Calculated properties

Compound  Symmetry  Case  Method  Remark  Result
B2 PtTi  -  at a pressure of 16 GPa  SevenNet-l3i5 (machine-learned potential)  -  elastic constant C11 200.5 GPa; elastic constant C12 274.4 GPa; elastic constant C44 91.33 GPa
tetragonal Ti₄NO  #109  -  DFT-PBEsol  doubtful: the cell is unstable against strain in DFT  elastic constant C11 401.1 GPa; elastic constant C12 111.9 GPa; elastic constant C13 110.4 GPa; elastic constant C33 424.1 GPa; elastic constant C44 151.7 GPa